{"compound": "GaN(10-10) with every surface Ga capped by one NH2 and every surface N by one H", "system": "reaction NH2* + MeOH → OMe* + NH3 (surface group's replacement), 0.99 nm² surface cell", "method": "r2SCAN+rVV10", "zero-point energy correction to the activation barrier from the adsorbed state [eV]": 0.02, "ZPE contribution to the barrier height measured from the separated reactants [eV]": 0.06, "ZPE contribution to the adsorption energy of the intact reactant [eV]": 0.04, "change in zero-point energy from isolated reactants to isolated products [eV]": -0.04}
{"compound": "hydroxylated beta-Ga2O3 (010) surface with 5.8 terminal and 5.8 bridging OH groups per square nanometre", "system": "reaction O-H* + Ti(NMe2)4 → O-Ti(NMe2)3* + HNMe2 (first ligand exchange), surface cell area 1.37 nm²", "method": "r2SCAN+rVV10", "zero-point energy correction to the activation energy from the adsorbed state [eV]": -0.08, "zero-point vibrational energy (ZPVE) correction to the TS energy, relative to the separated reactants [eV]": -0.06, "change in zero-point energy on adsorption, before reaction [eV]": 0.02, "zero-point vibrational energy (ZPVE) correction to the reaction energy between separated reactants and separated products [eV]": 0.02}
{"compound": "Ge(100)-(2×1)-H with singly H-terminated dimer atoms", "system": "reaction Ge-H* + GaMe3 → Ge-GaMe2* + CH4 (ligand exchange on a hydrogen-ended surface), surface cell area 1.28 nm²", "method": "r2SCAN+rVV10", "zero-point energy correction to the activation energy from the adsorbed state [eV]": -0.02, "zero-point vibrational energy (ZPVE) correction to the TS energy, relative to the separated reactants [eV]": 0.03, "change in zero-point energy on adsorption, before reaction [eV]": 0.04, "zero-point vibrational energy (ZPVE) correction to the reaction energy between separated reactants and separated products [eV]": 0.10}
{"compound": "α-cristobalite SiO2(101) with a single-silanol surface concentration of 4.9 × 10¹⁴ cm⁻²", "system": "reaction O-H* + O-SiH2(NEt2)* → (O)2SiH2* + HNEt2 (later ligand exchange; following O-H* + SiH2(NEt2)2 → O-SiH2(NEt2)* + HNEt2; the grafted Si is bonded to one O of the surface), 1.63 nm² surface cell", "method": "r2SCAN+rVV10", "zero-point-energy contribution to the activation barrier [eV]": 0.07, "zero-point correction to the reaction energy to the separated products [eV]": 0.02}
{"compound": "Si(100)-(2×1), with one H on each dimer atom", "system": "reaction Si-H* + SiH(NMe2)3 → Si-NMe2* + SiH2(NMe2)2 (ligand's swap with surface hydrogen), 1.18 nm² cell", "method": "r2SCAN+rVV10", "zero-point energy correction to the activation barrier from the adsorbed state [eV]": 0.02, "ZPE contribution to the barrier height measured from the separated reactants [eV]": 0.03, "ZPE contribution to the adsorption energy of the intact reactant [eV]": 0.01, "change in zero-point energy from isolated reactants to isolated products [eV]": 0.01}
{"compound": "otherwise H-covered Si0.25Ge0.75(001)-2×1, strained to the lattice of Si (−3.0%)", "system": "reaction Ge2H6(g) → GeH3* + GeH3* (dissociative adsorption) at the two atoms of one dimer (bare Si and bare Si), 2.36 nm² cell", "method": "r2SCAN+rVV10", "remark": "one random arrangement of the alloy", "zero-point energy correction to the activation energy from the adsorbed state [eV]": 0.01, "zero-point vibrational energy (ZPVE) correction to the TS energy, relative to the separated reactants [eV]": 0.02, "change in zero-point energy on adsorption, before reaction [eV]": 0.01, "zero-point vibrational energy (ZPVE) correction to the reaction energy of the product relative to the separated reactants [eV]": 0.03}
{"compound": "β-phase Si3N4 (0001) surface functionalized with chlorine at 6.0 atoms/nm² and NH at 6.0 groups/nm²", "system": "etch step (*N)2(*NH)SiCl + HF(g) + H2O(g) → (*N)2(*NH)SiF + HCl(g) + H2O(g) (HF replacing Cl, with H2O as the proton's relay), 1.50 nm² supercell", "method": "r2SCAN+rVV10", "ZPE correction to the activation energy from the adsorbed state [eV]": 0.01, "zero-point vibrational energy (ZPVE) contribution to the transition state energy relative to isolated reactants [eV]": 0.18, "zero-point energy correction to the co-adsorption energy of the two reactant molecules [eV]": 0.17, "zero-point contribution to ΔE_rxn from separated reactants to separated products [eV]": -0.03}
{"compound": "4H-SiC(0001), with one H on each top Si atom", "system": "etch step (*C)3Si• + SF4(g) → (*C)3SiF + SF3(g) (the dangling bond taking F from SF4), 0.98 nm² cell", "method": "r2SCAN+rVV10", "remark": "on the hexagonally stacked one of this polytype's two terraces", "ZPE correction to the activation energy from the adsorbed state [eV]": -0.05, "zero-point vibrational energy (ZPVE) contribution to the transition state energy relative to isolated reactants [eV]": -0.05, "change in zero-point energy upon adsorption, before reaction [eV]": 0}
{"compound": "clean (111) surface of Ag", "system": "reaction NH3 → NH2* + H* (dissociative adsorption), surface cell area 1.15 nm²", "method": "r2SCAN+rVV10", "zero-point energy correction to the activation energy from the adsorbed state [eV]": -0.26, "zero-point vibrational energy (ZPVE) correction to the TS energy, relative to the separated reactants [eV]": -0.18, "change in zero-point energy on adsorption, before reaction [eV]": 0.07, "zero-point vibrational energy (ZPVE) correction to the reaction energy of the product relative to the separated reactants [eV]": -0.11}
{"compound": "hydroxylated α-Al2O3(0001) (15.3 bridging OH nm⁻²)", "system": "reaction O-H* + O-B(OH)2* → (O)2B(OH)* + H2O (condensation; following O-H* + BCl3 → O-BCl2* + HCl and then O-BCl2* + H2O → O-BCl(OH)* + HCl and then O-BCl(OH)* + H2O → O-B(OH)2* + HCl; the grafted B is bonded to one O of the surface), 1.37 nm² surface cell", "method": "r2SCAN+rVV10", "zero-point-energy contribution to the activation barrier [eV]": -0.10, "zero-point correction to the reaction energy to the separated products [eV]": -0.16}
{"compound": "otherwise adsorbate-free InAs(110) surface", "system": "reaction Ga(C2H5)2* → GaC2H5* + H* + C2H4(g) (β-hydride elimination; the group's β H atom goes to a surface In atom that is bonded to its site) at two bonded surface atoms (In-H and As-Ga(C2H5)2), surface cell area 1.57 nm²", "method": "r2SCAN+rVV10", "zero-point vibrational energy correction to the barrier height [eV]": -0.17, "zero-point energy correction to the reaction energy to the separated products [eV]": -0.21}
{"compound": "clean AlN(000-1)-(2×2) surface with Al adatoms", "system": "reaction B(C2H5)3(g) → B(C2H5)2* + C2H5* (dissociative adsorption; B(C2H5)2 goes to the N rest atom and C2H5 to the Al adatom) at an adatom and the nearest rest atom (bare Al and bare N), surface cell area 1.00 nm²", "method": "r2SCAN+rVV10", "zero-point energy correction to the activation energy from the adsorbed state [eV]": -0.03, "zero-point vibrational energy (ZPVE) correction to the TS energy, relative to the separated reactants [eV]": -0.08, "change in zero-point energy on adsorption, before reaction [eV]": -0.06, "zero-point vibrational energy (ZPVE) correction to the reaction energy of the product relative to the separated reactants [eV]": -0.04}
{"compound": "hydroxylated monoclinic HfO2(001) surface bearing 7.6 bridging OH per nm²", "system": "reaction O-H* + (O)2Zr(NMe2)2* → (O)3Zr(NMe2)* + HNMe2 (later ligand exchange; following O-H* + Zr(NMe2)4 → O-Zr(NMe2)3* + HNMe2 and then O-H* + O-Zr(NMe2)3* → (O)2Zr(NMe2)2* + HNMe2; the grafted Zr is bonded to three O of the surface), 1.06 nm² surface cell", "method": "r2SCAN+rVV10", "zero-point-energy contribution to the activation barrier [eV]": -0.12}
{"compound": "clean anatase TiO2(001)", "system": "etch step CH2F2(g) → CH2 (on 2 O) + 2 F (each on 1 Ti), with the surface's Ti-O and Ti-O parted (CH2F2 breaking its C-F bond), surface unit cell of 1.28 nm²", "method": "r2SCAN+rVV10", "remark": "the surface is metastable, as it has a lower form", "zero-point correction to the activation barrier from the adsorbed state [eV]": -0.03, "ZPE correction to ETS (referenced to separated reactants) [eV]": 0.02, "ZPVE correction to the adsorption energy before reaction [eV]": 0.05, "zero-point vibrational energy correction to the reaction energy, separated reactants to product [eV]": 0.06}
{"compound": "H-terminated InN(000-1)", "system": "reaction GeH4(g) + H* → GeH3* + H2(g) (exchange with a surface group; the molecule's H atom bonds to the surface group's H atom, and the rest of the molecule stays on the surface) at a surface N atom, θ_H = 0.75 ML, cell area 1.30 nm²", "method": "r2SCAN+rVV10", "remark": "the saddle covers only part of the step", "zero-point energy correction to the activation energy from the adsorbed state [eV]": -0.20, "zero-point vibrational energy (ZPVE) correction to the TS energy, relative to the separated reactants [eV]": -0.17}
{"compound": "clean (110) surface of W", "system": "reaction Me* → CH2* + H* (ligand's decomposition on a metal; following CH4 → Me* + H), surface cell area 1.13 nm²", "method": "r2SCAN+rVV10", "zero-point vibrational energy correction to the barrier height [eV]": -0.15, "zero-point energy correction to the reaction energy [eV]": -0.13}